r²SCAN+rVV10 gives orthorhombic NbBeBi (space group Cmcm) a nearest neighbours (Be–Be) of 2.11 Å, a nearest neighbours (Nb–Be) of 2.50 Å and a nearest neighbours (Be–Bi) of 2.55 Å.

DFT (r2SCAN) predicts that orthorhombic Nb₁₄RhSn (space group Cmmm) has a nearest neighbours (Nb–Nb) of 2.79 Å, a nearest neighbours (Nb–Rh) of 2.80 Å and a nearest neighbours (Nb–Sn) of 2.87 Å.

r²SCAN+rVV10 predicts that NaBiCd2Cl8 (space group P2/m) has a nearest neighbours (Cd–Cl) of 2.57 Å, a nearest neighbours (Bi–Cl) of 2.70 Å and a nearest neighbours (Na–Cl) of 2.73 Å.

r²SCAN+rVV10 gives monoclinic BaTe₆ (space group P2₁/m) a nearest neighbours (Te–Te) of 2.80 Å and a nearest neighbours (Ba–Te) of 3.53 Å.

r²SCAN+rVV10 predicts that monoclinic C₂₁H₁₄F₂OS (space group P2₁) has a nearest neighbours (C–H) of 1.08 Å, a nearest neighbours (C–F) of 1.35 Å, a nearest neighbours (C–O) of 1.36 Å, a nearest neighbours (C–C) of 1.38 Å and a nearest neighbours (C–S) of 1.74 Å.

r²SCAN+rVV10 gives K2Cd3SnP4 (space group Cm) a nearest neighbours (Cd–P) of 2.49 Å, a nearest neighbours (Sn–P) of 2.53 Å and a nearest neighbours (K–P) of 3.22 Å.

r²SCAN+rVV10 gives monoclinic Y₄BiPSe₂ (space group P2/m) a nearest neighbours (Y–P) of 2.82 Å, a nearest neighbours (Y–Se) of 2.86 Å and a nearest neighbours (Y–Bi) of 3.01 Å.

DFT (r2SCAN) predicts that monoclinic Ba₃Th₂NpN₆ (space group C2/m) has a nearest neighbours (Np–N) of 2.26 Å, a nearest neighbours (Th–N) of 2.46 Å and a nearest neighbours (Ba–N) of 2.87 Å.